## Al3Nb (space group I4/mmm, tetragonal), D0₂₂, [100] uniaxial compression, all other stress components zero
GGA-PBEsol results
remark: not checked against measurements; in r2SCAN an instability sets in before the peak
ideal strength in compression (first peak of true stress vs. strain): 22.0 GPa
compressive strain (L0 − L)/L0 at the stress peak: 12 %